Calculations on a Si dangling bond back-bonded to three Si atoms near the HfO₂/Si(001) interface (0.7 Å into the Si from interface 2, the lower (001) face of Si against HfO2, total charge 0, reaction: Si-F + H2O → Si-OH + HF) with HISS (remark: one path at one site in one model; an end point may not be fully relaxed; more than one step, with one saddle converged; the path dips below its start; not checked against measurements) yield an energy barrier from the initial state to the transition state of 0.78 eV.